| Compound | Symmetry | System | Theory | Remark | Result |
|---|---|---|---|---|---|
| an N dangling bond (backed by two Si) near the interface of Si3N4 on Si(001) | - | 1.6 Å into the amorphous Si3N4 from interface 1, total charge 0, reaction: N-H + H′2 → N-H′ + HH′ | HSE06 | one path at one site in one model; an end point may not be fully relaxed; more than one step, with one saddle converged; not checked against measurements | activation energy of the forward reaction 2.24 eV; reverse barrier 2.24 eV |
| D011 NiAl₃ | - | (111)-oriented single crystal, current in the (111) plane at 90° to [101̄], completely diffuse boundary scattering at the surfaces | r2SCAN + a Boltzmann size-effect model | not checked against measurements; its bulk resistivity comes from a calculation that missed its lab check | resistivity at 295 K for a film thickness of 5 nm 25.0 uOhm cm; resistivity at 295 K for a film thickness of 10 nm 19.1 uOhm cm; resistivity at 295 K for a film thickness of 20 nm 15.9 uOhm cm |
| free pair of neutral scandium and gallium atoms | - | energetically lowest electronic state obtained | scalar-relativistic r2SCAN | - | energy of the next electron configuration found above the lowest at 2.4 Å separation 0.09 eV |
| wet-etch reaction in which HCl in water breaks the Si-Si bond of silicon modeled as a SiH(SiH₃)₂-SiH₃ cluster | - | with 3 extra waters treated explicitly, 1 mol L⁻¹ preassembled etchant, direct pathway involving no adduct | r2SCAN-D4/SMD//B3LYP-D4 | this method missed its lab check | Gibbs energy of activation at 25 °C taken as the largest increase from the reactants or any preceding minimum 144.5 kJ mol⁻¹; log10(k_Eyring/s⁻¹) per bond at 25 °C with 1 mol/L pre-associated etchant -12.5 |
| InGaZnO₄ in the amorphous phase | - | O atom (bonded to 3 Ga; 2.62 Å from the defect) at interstitial H (charge -1; as H on metal; nearest metals Zn at 1.6 Å, Ga at 1.8 Å, Ga at 2.7 Å, In at 3.1 Å and Ga at 3.3 Å) | LAK on r2SCAN geometries | such values missed their lab check; a learned potential made the glass; usually not the lowest form at this charge | electric quadrupole coupling constant C_Q of the O-17 nucleus 5.36 MHz |
| single HCl molecule on freestanding ML h-BN with one O-substituted nanopore (central N + 3 nearest neighbors removed, 6 edge atoms replaced) | - | - | rev-vdW-DF2 on r2SCAN+rVV10 geometries | r2SCAN+rVV10 missed its lab check on the few such cases measured; partly strain, at r2SCAN+rVV10's lattice constant | transition-state energy E_TS for crossing the membrane, relative to the free gas 1.61 eV; activation barrier E_a for the physisorbed species to penetrate the sheet 1.96 eV |
| Cl/Pt(111) with 7.5 Cl atoms nm⁻² adsorbed on the originally clean surface | - | surface unit cell of 0.80 nm² | rev-vdW-DF2//r2SCAN+rVV10 | r2SCAN+rVV10 missed its lab check on level shifts; r2SCAN+rVV10's magnetism here may be an artefact | surface work function 5.94 eV; modification-induced work function change, ΔΦ 0.01 eV |
| cubic molybdenum | No. 229 | Oᵢ defect | PBEsol | not checked against measurements | site energy of O relative to its most favourable site, E_f − E_f,min 0.00 eV |
| clean (0001) facet of Ru | - | reaction Hf(NMe2)4 → C8H23HfN4* + H* (by C-H scission; Hf(NMe2)4 = tetrakis(dimethylamido)hafnium) at a full inhibitor layer of benzotriazole (bound by benzotriazole → C6H5N3*; 1.9 per nm²), in-plane cell area 1.57 nm², pressure of the gas 10 Pa | transition-state theory on r2SCAN+rVV10 | not checked against measurements; with estimated vibrations | log10(ν / s⁻¹) of the reaction out of the adsorbed state at 250 °C 13.1; log10 of the rate constant from the adsorbed state in s⁻¹ at 250 °C 5.2 |
| interstitial H in amorphous In-Ga-Zn oxide (In:Ga:Zn = 1:3:6) | - | 154-atom sample no. 1, Fermi level at the conduction band minimum, against ½H2 | HISS | a learned potential made the glass; not checked against measurements | formation energy E^f[X^q] of the lowest-energy site, q = +1 -0.61 eV; energy of formation at the most favourable site (charge -1, only the hydride included at -1) -0.56 eV; formation energy E_f at the most favorable site for OH with two neighboring trapped electrons at charge -1 -0.65 eV |
| a-InGaO (In:Ga = 1:1) | - | Ga atom (bonded to 4 O; 3.53 Å from the defect) at an O vacancy holding one H (charge +1; as H on metal; the missing O was bonded to 1 In and 2 Ga; nearest metals Ga at 1.8 Å, Ga at 2.2 Å, In at 2.5 Å, Ga at 2.8 Å and In at 3.6 Å) | HSE06 on r2SCAN geometries | such values missed their lab check; a learned potential made the glass | nuclear quadrupole coupling constant C_Q of ⁷¹Ga 16.8 MHz |
| gas-phase dissociation SiF3(NMe2) → SiF2(NMe2) + F | - | - | CCSD(T)//ωB97X-D3(BJ) | not checked against measurements | BDE at 0 K 7.04 eV |